Simulation summary

At the transition-state theory on ωB97M-V//r²SCAN+rVV10 level, (1,3-cyclohexadiene)(p-cymene)ruthenium adsorbed on a full inhibitor layer of acetic acid (bound by AcOH + NH2* → C2H3O2* + NH3; 4.3 per nm²), less one molecule per cell, on amorphous Si3N4 with surface densities of 4.3 NH2 and 4.3 NH per nm² (in-plane cell area 1.16 nm², pressure of the gas 10 Pa) (remark: not checked against measurements; one patch of a glass that a learned potential made; the slab has a lower form; with estimated vibrations) shows a log10 θ_eq of the intact molecule at 250 °C, neglecting reactions of -3.6.

According to ωB97M(2) with measured sublimation enthalpies, the reaction Rh(EtCp)(CO)2(g) + 41/2 O3(g) → Rh(s) + 9 CO2(g) + 41/2 O2(g) + 9/2 H2O(g) (remark: the same calculation in ωB97M-V missed its lab check) has an enthalpy of reaction at 298 K of -82.64 eV.

According to r²SCAN+rVV10, HfCl4 adsorbed on a full inhibitor layer of tris(dimethylamino)(methyl)silane (bound by SiMe(NMe2)3 + H* → SiC5H15N2* + C2H7N; 1.4 per nm²), less one molecule per cell, on amorphous SiO2 with 4.1 OH/nm² (1.45 nm² supercell) (remark: not checked against measurements; one patch of a glass that a learned potential made; the slab has a lower form) has a molecular ΔE_ads (negative for binding) of -1.48 eV.

At the rev-vdW-DF2//r²SCAN+rVV10 level, the reaction HfI4 → HfI3* + I* at a full inhibitor layer of butylphosphonic acid (bound by BuPO3H2 → PC4H10O3* + ½ H2; 5.7 per nm²) on bare (0001) face of ruthenium (1.57 nm² supercell) (remark: not checked against measurements; from a constrained structure, not a true saddle; the inhibitors move aside, over an unknown barrier; the reference layer relaxed to a lower form) shows an E_TS relative to the separated reactants of 6.26 eV, an activation energy from the adsorbed state of 6.76 eV and an inhibitor-induced shift in transition-state energy (inhibited minus uninhibited surface, each at its best site) of 11.20 eV.

At the ωB97M-V/SMD//B3LYP-D4 level, the aqueous cleavage of the Hf-O bond of Hf(OH)3-OTi(OH)3 (a cluster model of doped or mixed HfO2) by acid hydrolysis with H3O⁺ (3 further explicit waters, etchant at 1 mol/L, hydrolysis) (remark: this method missed its lab check; the change with temperature is unreliable; the metal has fewer neighbors than in many solids, so may react far more easily than its film; the metal may hold too few waters; ωB97M-V's barriers on metals are below measured ones; forms with a further bridge, which can be much lower, were left out) shows a Gibbs free energy of activation ΔG‡ at 80 °C for the greatest climb from the reactants or any previously reached minimum of 77.2 kJ mol⁻¹, a per-bond log10 TST rate (rate in s⁻¹) for 1 M etchant at T = 80 °C of 1.4, a Gibbs free energy of activation ΔG‡ at 160 °C for the greatest climb from the reactants or any previously reached minimum of 79.8 kJ mol⁻¹ and a per-bond log10 TST rate (rate in s⁻¹) for 1 M etchant at T = 160 °C of 3.3.

At the r²SCAN on PBEsol geometries level, Si lattice sites left vacant at random in CaSi2 [R-3m, rhombohedral] (6.1 defects per 100 lattice sites, i.e. 9% of the Si sublattice) shows an approx. Ca share of PDOS(E_F) of 36 % and an approx. Si share of PDOS(E_F) of 64 %.

At the LAK on r²SCAN geometries level, GaAs (F-43m) with a substitutional carbon concentration of 1.4×10²¹ cm⁻³ (6.25% of the gallium sublattice) (neutral dopants arranged periodically, fixed undoped r2SCAN cell, without spin-orbit interaction) (remark: not checked against measurements; its carriers are neither clearly free nor bound) shows a L-valley energy relative to the conduction band minimum in the undoped host of 0.276 eV.

According to LAK on r²SCAN geometries, a Ga atom (bonded to 4 O at 1.81 to 1.92 Å) (the 2nd highest in coupling of 3 such) in non-crystalline In–Ga–Zn oxide with [In]:[Ga]:[Zn] = 1:2:1 (pristine, quenched model 2) (remark: such values missed their lab check; a learned potential made the glass) has a gallium-71 quadrupolar coupling C_Q of 16.8 MHz.

At the r²SCAN+rVV10//rev-vdW-DF2 level, CH3CHCH on a tetragonal MoSi2(110) surface terminated by both Mo and Si atoms (remark: the same calculation in rev-vdW-DF2 missed its lab check) shows a formation energy referenced to gas-phase CH4 and H2 of 2.37 eV.

At the PBEsol on HSE06 geometries level, a nitrogen vacancy in sinoite (Si2N2O) (charge +2, spin 1/2, about C1 symmetry, nucleus: Si with 1 O at 1.62 Å and 3 N at 1.71 to 1.75 Å, 2.91 Å from the atom with the most spin) (remark: this charge is never the stable one; the isotropic part lacks core polarization) shows a Si-29 contact hyperfine constant of -13.2 MHz and a ²⁹Si anisotropic HFCC A_aniso (A∥ = A_iso + 2A_aniso) of -1.29 MHz.

According to rev-vdW-DF2 on r²SCAN+rVV10 geometries, the reaction Si-H + NH3 → Si-NH2 + H2 of one molecule with one Si-H bond in SiN:H (amorphous, H content 20 at.%, model Si44N62H26) (a single 1.46 Å bond taken as typical, Si under attack has 1 Si–H and 3 Si–N bonds, leaving H is bonded to 1 Si) (remark: barely checked against measurements; the glass is a bond-switching model; probably about 0.2 eV too low, to judge by coupled cluster on molecules) has a transition state energy E_TS (referenced to the free gas and pristine glass) of 1.84 eV and an energy barrier relative to the most stable pre-reaction complex at the bond of 2.57 eV.

At the r²SCAN+rVV10 level, a shorted capacitor of polar (Pca21) Hf0.5Zr0.5O2 (001) between W(110) electrodes (8 cation planes thick, ordered alloy, bcc W strained to fit the film, abrupt single-domain model, polarization counted from cubic fluorite, with 1/2 N added for each outermost cation at its top interface, polarized away from the top interface, planes counted from the interface that the polarization points away from) (remark: not checked against measurements) shows a polar cation–anion off-centring along the film normal in cation layer 2 of 0.28 angstrom, a polar cation–anion off-centring along the film normal in cation layer 3 of 0.30 angstrom, a polar cation–anion off-centring along the film normal in cation layer 4 of 0.30 angstrom, a polar cation–anion off-centring along the film normal in cation layer 5 of 0.31 angstrom, a polar cation–anion off-centring along the film normal in cation layer 6 of 0.31 angstrom and a polar cation–anion off-centring along the film normal in cation layer 7 of 0.31 angstrom.